Computed values

isomerization of the cyclic adsorbate cyclo[C(CHC)CCHCHCCH(O)]* to ring-opened CCHCHCC(CHC)CHO* on Ru(10-15) | rev-vdW-DF2 (remark: not checked against measurements) | ΔE_rxn (species adsorbed separately) -0.67 eV